Calculated properties

Experiment gives unstrained WO3 (P21/c) an electron mass of 0.9 m_e (298 K, approximate value).
Q: What does PW91 give for WO3 in P4/nmm (+2.25% uniaxial strain along [001]) (remark: doubtful)?
A: The effective mass of electrons is 0.26 mₑ.

Task: estimate the PBEsol result for Cs2Ni3P2I2 in Fmm2 (+1% biaxial strain in the (100) plane).
Answer: effective mass of electrons 0.78 mₑ

Q: What does PBEsol give for Pb5CdS4Se2 in C2/m, #12 (remark: doubtful)?
A: The effective mass of electrons is 0.22 mₑ.

Task: estimate the LDA result for alpha-beryllium chloride in Ibam, #72.
Answer: effective mass of electrons 0.59 mₑ

Task: estimate the PBE result for Cd4P6ICl in C2 (+1.6% biaxial strain in the (010) plane).
Answer: effective mass of electrons 0.32 mₑ

In the lab, SiO2 (amorphous) shows an electron mass of 0.5 m_e (film, tunnelling effective mass, thermally grown thin oxide, Fowler-Nordheim tunnelling).
Task: estimate the revPBE result for orthorhombic tridymite (SiO2) in C2221.
Answer: effective mass of electrons 0.56 mₑ

Q: What does LDA give for ordered Mg0.375Zn0.625Se0.25Te0.75 in R3m, #160?
A: The effective mass of electrons is 0.16 mₑ.

Task: estimate the PBE result for Sc2PbZrO6 in Pmn2_1, #31.
Answer: effective mass of electrons 4.87 mₑ

Task: estimate the AM05 result for SrAl2ZrO6 in I-42m, #121.
Answer: effective mass of electrons 1.26 mₑ

Q: What does PBE give for BaSrOS in R3m?
A: The effective mass of electrons is 0.48 mₑ.

Task: estimate the PBEsol result for AlSc2N3 in P-3m1, #164.
Answer: effective mass of electrons 0.29 mₑ

Task: estimate the PBEsol result for quartz-type aluminum arsenate (using the AlPO4 cell parameters).
Answer: effective mass of electrons 0.49 mₑ

Task: estimate the PBEsol result for ordered GaP0.4As0.6 in R3m, #160 ([11-20] axis strained uniaxially by +0.75%).
Answer: effective mass of electrons 0.06 mₑ

Task: estimate the GLLB-SC result for ordered Zr0.75Ti0.25O2 in C222, #21.
Answer: effective mass of electrons 1.19 mₑ

Q: What does WC give for lithium sulfide (Li2S) in Pn-3m, #224?
A: The effective mass of electrons is 0.39 mₑ.

Task: estimate the PBE+D3 result for Cd6HgTe7 in R3m, #160 (remark: doubtful: the gap is so narrow that the bands may be inverted).
Answer: effective mass of electrons 0.03 mₑ